Calculated properties

r2SCAN meta-GGA predicts that Ag2MgGeO4 (Pc) has a static dielectric constant κ of 8.9.